First-principles data

HSE gives the (0001) surface plane of PtPd3Cu3 in #148 (film 8.7 angstroms in thickness) (remark: doubtful: it includes the strain energy of another functional's geometry) a surface energy of 1.4 J/m2.
MACE-MPA-0 (machine-learned potential) predicts that the (100) surface plane of La3CoBi in #140 (film 3.7 angstroms in thickness) (remark: doubtful) has a surface energy of 0.8 J/m2.
GGA-PBEsol gives the (0001) surface of MgZrO3 in R-3 (9.4 Å film) a surface energy of 1.2 J/m2.
r2SCAN+rVV10 gives the (110) surface of YSc2Cu in Cmcm (12.7 Å film) a surface energy of 1.6 J/m2.
GGA-PBEsol gives the (110) surface plane of CeSi2 in #141 (film 8.6 angstroms in thickness) a surface energy of 1.2 J/m2.
rev-vdW-DF2 predicts that the (010) surface of Ta11Nb in Cmmm (13.9 Å film) (remark: doubtful: it includes the strain energy of another functional's geometry) has a surface energy of 2.7 J/m2.
r2SCAN+SOC predicts that the (100) surface plane of SrLa2Sn2 in #127 (film 4.5 angstroms in thickness) has a surface energy of 0.9 J/m2.
rev-vdW-DF2 predicts that the (100) surface of IrRh3 in I4/mmm (3.8 Å film) (remark: doubtful: it includes the strain energy of another functional's geometry) has a surface energy of 2.9 J/m2.
EAM (force field) gives the (110) surface plane of Ni2AgCu5 in #25 (film 6.2 angstroms in thickness) a surface energy of 1.4 J/m2.
r²SCAN gives the (11-20) surface of BaAuSn in P-6m2 (7.3 Å film) a surface energy of 0.7 J/m2.
r²SCAN predicts that the (11-20) surface plane of YTlSSe in #186 (film 10.1 angstroms in thickness) has a surface energy of 0.6 J/m2.
EAM (force field) gives the (001) surface of TaW5Mo6 in Immm (6.7 Å film) a surface energy of 2.4 J/m2.